hydroxylated m-HfO2(-111) surface (OH coverage: 2.3 nm⁻² terminal, 2.3 nm⁻² bridging), band of the O-H stretch of hydrogen-bonded OH bonded to Hf and In (one mode per cell) at the reacting site after the step O-H* + InMe3 → O-InMe2* + CH4, in-plane cell area of 1.3 nm² by r2SCAN+rVV10 (remark: noisy force constants; the product may have lower forms) => interatomic force constant along the bond axis, from the Cartesian Hessian 47.4 eV/Å²
α-cristobalite SiO2(101) with 4.9 single silanols per nm², band of the O-H stretch of weakly hydrogen-bonded OH bonded to Si (the higher in wavenumber of 2 such; one mode per cell) at the reacting site before the step In-O-H* + HfCl4 → In-O-HfCl3* + HCl (earlier: InMe3 binds at O-H and loses Me as CH4, then H2O replaces the grafted group's Me with OH, releasing CH4 (twice)), 1.6 nm² cell by r2SCAN+rVV10 (remark: such values missed their lab check in r2SCAN+rVV10; rough for a hydrogen-bonded group) => fundamental frequency in the Morse oscillator model 3578 cm^-1